PBE0-D3(BJ)/SMD//B3LYP-D4 predicts that the SiF-NH + HF2⁻ reaction (aq, Si–N cleavage, corner site of the Si4(NH)6 cage model of silicon nitride, other corners bearing H) (1 M etchant, 3 more waters treated explicitly, associative channel) (remark: this method missed its lab check) has a Gibbs energy of the reactant complex relative to the separated reactants (25 °C) of 22.4 kJ/mol, a Gibbs energy of the first transition state relative to the separated reactants (Si-F forms and H transfer, 25 °C) of 39.9 kJ/mol, a Gibbs energy of the first intermediate relative to the separated reactants (adduct, 25 °C) of -22.8 kJ/mol, a Gibbs energy of the second intermediate relative to the separated reactants (adduct, 25 °C) of -25.2 kJ/mol, a Gibbs energy of the second transition state relative to the separated reactants (Si-N breaks, 25 °C) of -19.3 kJ/mol and a Gibbs energy of the product complex relative to the separated reactants (25 °C) of -93.1 kJ/mol. ωB97M-V/SMD//B3LYP-D4 gives the reaction of H2O2 with Si(OH)F-Si in aqueous solution (Si-Si bond oxidation, (100)-like edge of a Si10 cage cluster capped with H) (with 3 extra water molecules treated explicitly, 1 mol L⁻¹ etchant, oxidation via a multistep mechanism) (remark: this method missed its lab check) a Gibbs energy of the reactant complex relative to the separated reactants (25 °C) of 23.6 kJ/mol, a Gibbs energy of the intermediate relative to the separated reactants (adduct, 25 °C) of 44.9 kJ/mol, a Gibbs energy of the second transition state relative to the separated reactants (Si-O forms, Si-Si breaks, O-O breaks and H transfer, 25 °C) of 69.1 kJ/mol and a Gibbs energy of the product complex relative to the separated reactants (25 °C) of -505.8 kJ/mol. ωB97M-V/C-PCM//B3LYP-D4 predicts that the aqueous cleavage of the B-N bond of B(OH)2-NHSiH3 (a cluster model of SiBN) by OH⁻ (3 further explicit waters, etchant at 1 mol/L, associative path) (remark: this method missed its lab check) has a Gibbs energy of the reactant complex relative to the separated reactants (25 °C) of -3.3 kJ/mol, a Gibbs energy of the first transition state relative to the separated reactants (B-O forms and H transfer, 25 °C) of 56.1 kJ/mol, a Gibbs energy of the first intermediate relative to the separated reactants (adduct, 25 °C) of 12.8 kJ/mol, a Gibbs energy of the second transition state relative to the separated reactants (H transfer, 25 °C) of 35.9 kJ/mol, a Gibbs energy of the second intermediate relative to the separated reactants (adduct, 25 °C) of 36.1 kJ/mol and a Gibbs energy of the third transition state relative to the separated reactants (B-N breaks, 25 °C) of 32.3 kJ/mol. ωB97M-V/SMD//B3LYP-D4 predicts that the cleavage of the SiH(OH)-Si backbond by F⁻ in water on an edge of the H-capped Si10 cage model of Si(100) (1 M etchant, 3 more waters treated explicitly, associative channel) (remark: this method missed its lab check) has a Gibbs energy of the reactant complex relative to the separated reactants (25 °C) of 18.5 kJ/mol, a Gibbs energy of the first transition state relative to the separated reactants (Si-F forms, 25 °C) of 44.6 kJ/mol, a Gibbs energy of the first intermediate relative to the separated reactants (adduct, 25 °C) of 25.2 kJ/mol, a Gibbs energy of the second intermediate relative to the separated reactants (with the bond broken and a new group on the center, 25 °C) of 30.0 kJ/mol, a Gibbs energy of the third transition state relative to the separated reactants (H transfer, 25 °C) of 42.3 kJ/mol and a Gibbs energy of the product complex relative to the separated reactants (25 °C) of -41.5 kJ/mol. LC-ωPBE-D3(BJ)/SMD//B3LYP-D4 gives the aqueous oxidation of the Si-Si bond of SiH3-SiH3 (a cluster model of silicon) by H2O2 with NH3 (stepwise oxidation by 1 molar preassociated etchant with 3 added explicit waters) (remark: this method missed its lab check) a Gibbs energy of the reactant complex relative to the separated reactants (25 °C) of 30.5 kJ/mol, a Gibbs energy of the first transition state relative to the separated reactants (Si-O forms, 25 °C) of 63.5 kJ/mol, a Gibbs energy of the intermediate relative to the separated reactants (adduct, 25 °C) of 58.5 kJ/mol, a Gibbs energy of the second transition state relative to the separated reactants (Si-O forms, Si-Si breaks and O-O breaks, 25 °C) of 108.8 kJ/mol and a Gibbs energy of the product complex relative to the separated reactants (25 °C) of -465.7 kJ/mol. LC-ωPBE-D3(BJ)/SMD//B3LYP-D4 gives the aqueous cleavage of the Si-O bond of Si(OSiH3)(OH)2-OSiH3 (a cluster model of SiO2) by H2PO4⁻ (3 further explicit waters, etchant at 1 mol/L, associative path) (remark: this method missed its lab check) a Gibbs energy of the reactant complex relative to the separated reactants (25 °C) of 12.2 kJ/mol, a Gibbs energy of the first transition state relative to the separated reactants (Si-O forms, 25 °C) of 47.4 kJ/mol, a Gibbs energy of the intermediate relative to the separated reactants (adduct, 25 °C) of 35.6 kJ/mol, a Gibbs energy of the second transition state relative to the separated reactants (Si-O breaks and H transfer, 25 °C) of 53.9 kJ/mol and a Gibbs energy of the product complex relative to the separated reactants (25 °C) of 9.1 kJ/mol. ωB97M-V/C-PCM//B3LYP-D4 gives aqueous-phase scission of the indium–phosphorus bond in In(OH)2(H2O)-PH2 (a molecular model for InP) by HBr (route starting with metal binding of the new group, in 1 M pre-associated etchant with 3 extra explicit solvent waters) (remark: this method missed its lab check; includes the metal's uptake of water; the metal may hold too few waters) a Gibbs energy of the reactant complex relative to the separated reactants (25 °C) of -69.0 kJ/mol, a Gibbs energy of the first transition state relative to the separated reactants (In-Br forms, 25 °C) of -55.3 kJ/mol, a Gibbs energy of the intermediate relative to the separated reactants (with the bond whole and a new group other than water on the metal, 25 °C) of -77.7 kJ/mol, a Gibbs energy of the second transition state relative to the separated reactants (In-O forms, In-P breaks and H transfer, 25 °C) of 57.2 kJ/mol and a Gibbs energy of the product complex relative to the separated reactants (25 °C) of -55.1 kJ/mol. ωB97M-V/C-PCM//B3LYP-D4 gives H2O2 oxidation of the Si–H bond of the Si model cluster Si(SiH3)(OH)2–H in water (with 3 extra water molecules treated explicitly, 1 mol L⁻¹ etchant, oxidation via a multistep mechanism) (remark: this method missed its lab check) a Gibbs energy of the reactant complex relative to the separated reactants (25 °C) of 19.5 kJ/mol, a Gibbs energy of the intermediate relative to the separated reactants (adduct, 25 °C) of 80.4 kJ/mol, a Gibbs energy of the second transition state relative to the separated reactants (H-O forms, Si-H breaks, O-O breaks and H transfer, 25 °C) of 124.3 kJ/mol and a Gibbs energy of the product complex relative to the separated reactants (25 °C) of -436.7 kJ/mol.